Calculated properties

Compound  Space group  System  Functional  Surface energy [J/m²]
Hf2NbGe2  P4/mbm  (111) surface  r²SCAN+rVV10  2.36
YMg4Cu  Cmmm  (010) surface  r2SCAN  0.91
Mg36MoIr17  P4/mmm  (111) surface  r2SCAN  1.61
NdPdSb  P63/mmc, No. 194  (11-24) surface plane  r2SCAN  0.95
CaHf4N5  I4/m, No. 87  (001) surface plane  r2SCAN  1.36
NaCaYF6  P3  (01-11) surface  r2SCAN  0.72
YSc2O4  Cmcm, No. 63  (023) surface plane  r²SCAN+rVV10  1.47
Sc3Te  Cmcm, No. 63  (130) surface plane  PBEsol  1.10